Simulation summary

Q: What does r²SCAN give for Pt on Si's site next to S on Si's site in diamond cubic Si [Fd-3m] (charge -2, C1 symmetry)?
A: The average distance between the defect S and its 2 neighbouring Si atoms in a supercell of 64 lattice sites sampled at a single k-point is 2.110 Å and the total magnetic moment (spin contribution) is 0 μB.